Within DFT (r2SCAN), a freestanding 2.96 nm thick membrane with (101) surface orientation, made of MoSi2 (space group I4/mmm, #139) (30-atomic-layer slab, both surfaces Si-terminated, unrelaxed spacing of 0.99 Å to the subsurface Mo layer, T = 300 K, transport along [1-1-1]) (remark: not checked against measurements) is found to have a ballistic electrical conductance per unit transverse length of 8.57 G₀/nm, a specific ballistic conductance Gb/A of 0.224 ×10¹⁵ S/m², a ballistic conductance per unit area relative to bulk of 1.66 and a conductivity relative to bulk at the same constant relaxation time of 0.935.
Within PBEsol on rescaled r2SCAN geometries, a free-standing 1.78 nm thick (11-20) film of MoP (space group P-6m2) (11 atomic layers, 300 K, current along [1-100]) (remark: not checked against measurements; functionals differ widely on its moments) is found to have a ballistic electrical conductance per unit transverse length of 8.51 G₀/nm, a specific ballistic conductance Gb/A of 0.373 ×10¹⁵ S/m², a ballistic conductance per unit area relative to bulk of 0.602 and a conductivity relative to bulk at the same constant relaxation time of 0.269.